Calculations on the reaction N-H* + Hf(MeCp)2Me(OMe) → N-Hf(MeCp)2(OMe)* + CH4 (Hf(MeCp)2Me(OMe) = methoxo(methyl)bis(methylcyclopentadienyl)hafnium) at a full inhibitor layer of butanal (bound by butanal → C4H8O*; 0.9 per nm²) on NH₂/NH-terminated amorphous Si₃N₄ (4.3 NH₂/nm², 4.3 NH/nm²) (1.16 nm² cell) with r²SCAN+rVV10 (remark: one patch of a glass that a learned potential made; the slab has a lower form) yield a TS bond length of the reacting H–C pair of 1.38 Å, a TS bond length of the reacting Hf–N pair of 2.33 Å, a TS bond length of the reacting N–H pair of 1.29 Å and a TS bond length of the reacting Hf–C pair of 2.66 Å. Calculations on the reaction O-H* + Ru(tmm)(CO)3 → O-Ru(CO)3(tmm·H)* (Ru(tmm)(CO)3 = tricarbonyl(trimethylenemethane)ruthenium) at a full inhibitor layer of (dimethylamino)dimethyl(octyl)silane (bound by SiMe2(nOct)(NMe2) + H* → SiC10H23* + C2H7N; 0.7 per nm²) on SiOCH model surface of methylated a-SiO₂ (2.8 Si-CH₃/nm², 1.4 OH/nm²) (1.45 nm² cell) with r²SCAN+rVV10 (remark: one patch of a glass that a learned potential made; the slab may have a lower form) yield a TS bond length of the reacting H–C pair of 1.53 Å, a TS bond length of the reacting Ru–O pair of 2.37 Å, a TS bond length of the reacting O–H pair of 1.13 Å and a TS bond length of the reacting Ru–C pair of 3.23 Å. Calculations on the reaction O-H* + AlMe3 → O-AlMe2* + CH4 (AlMe3 = trimethylaluminium) at a full inhibitor layer of bis(dimethylamino)dimethylsilane (bound by SiMe2(NMe2)2 + H* → SiC4H12N* + C2H7N; 1.8 per nm²), less one molecule per cell, on a-Al₂O₃ with a surface OH coverage of 7.2 per nm² (1.11 nm² cell) with r²SCAN+rVV10 (remark: one patch of a glass that a learned potential made; the slab has a lower form) yield a TS bond length of the reacting H–C pair of 1.35 Å, a TS bond length of the reacting Al–O pair of 2.88 Å, a TS bond length of the reacting O–H pair of 1.29 Å and a TS bond length of the reacting Al–C pair of 2.15 Å. Calculations on the reaction [C5H6O2]H* + Hf(MeCp)2Me(OMe) → [C5H6O2]Hf(MeCp)2(OMe)* + CH4 (Hf(MeCp)2Me(OMe) = methoxo(methyl)bis(methylcyclopentadienyl)hafnium) at a full inhibitor layer of acetylacetone (enol) (bound by Hacac → C5H7O2* + ½ H2; 2.5 per nm²), less one molecule per cell, on Ru(0001) (clean surface) (1.57 nm² cell) with r²SCAN+rVV10 yield a TS bond length of the reacting H–C pair of 1.45 Å, a TS bond length of the reacting Hf–O pair of 2.78 Å, a TS bond length of the reacting O–H pair of 1.19 Å and a TS bond length of the reacting Hf–C pair of 2.40 Å. With r²SCAN+rVV10, we obtain for the reaction O-H* + Hf(MeCp)2Me(OMe) → O-Hf(MeCp)2(OMe)* + CH4 (Hf(MeCp)2Me(OMe) = methoxo(methyl)bis(methylcyclopentadienyl)hafnium) at a full inhibitor layer of aniline (bound by aniline + OH* → C6H6N* + H2O; 4.2 per nm²), less one molecule per cell, on amorphous HfO2 with 6.7 OH per nm² (1.19 nm² cell) (remark: a surface atom is drawn up, over an unknown barrier; an unconfirmed saddle; one patch of a glass that a learned potential made) a TS bond length of the reacting H–C pair of 1.54 Å, a TS bond length of the reacting Hf–O pair of 2.40 Å, a TS bond length of the reacting O–H pair of 1.10 Å and a TS bond length of the reacting Hf–C pair of 2.45 Å. With r²SCAN+rVV10, we obtain for the reaction O-H* + Ru(tmm)(CO)3 → O-Ru(CO)3(tmm·H)* (Ru(tmm)(CO)3 = tricarbonyl(trimethylenemethane)ruthenium) at a full inhibitor layer of 3-hexyne (bound by hexyne + H* → C6H11*; 2.8 per nm²), less one molecule per cell, on Cu₂O(100) with 5.6×10¹⁴ cm⁻² bridging OH (copper native oxide model) (1.43 nm² cell) a TS bond length of the reacting H–C pair of 1.45 Å, a TS bond length of the reacting Ru–O pair of 2.23 Å, a TS bond length of the reacting O–H pair of 1.17 Å and a TS bond length of the reacting Ru–C pair of 3.23 Å. Calculations on the reaction [C4H8O]H* + Ru(EtCp)2 → [C4H8O]Ru(EtCp)* + EtCpH (Ru(EtCp)2 = bis(ethylcyclopentadienyl)ruthenium) at a full inhibitor layer of butanal (bound by butanal + H* → C4H9O*; 3.0 per nm²), less one molecule per cell, on hydroxylated m-ZrO₂(1̄11) surface (4.5 bridging OH/nm²) (1.33 nm² cell) with r²SCAN+rVV10 (remark: an unconfirmed saddle) yield a TS bond length of the reacting H–C pair of 1.30 Å, a TS bond length of the reacting Ru–O pair of 2.23 Å, a TS bond length of the reacting O–H pair of 1.34 Å, a minimum reacting Ru-C separation at the transition state among 5 of 2.15 Å and a longest reacting Ru–C bond distance in the transition-state structure, of 5 of 2.98 Å. With r²SCAN+rVV10, we obtain for the reaction [C6H5N]H* + InMe3 → [C6H5N]InMe2* + CH4 (InMe3 = trimethylindium) at a full inhibitor layer of aniline (bound by aniline → C6H6N* + ½ H2; 2.6 per nm²) on Mo(110) (clean surface) (1.54 nm² cell) a TS bond length of the reacting H–C pair of 1.46 Å, a TS bond length of the reacting In–N pair of 2.33 Å, a TS bond length of the reacting N–H pair of 1.35 Å and a TS bond length of the reacting In–C pair of 2.45 Å.